## Sn2GePb in P-6m2, -0.8% biaxial strain in the (10-10) plane
HSE06 results
DOS within ~0.2 eV of E<sub>F</sub>: 0.072 states/eV per atom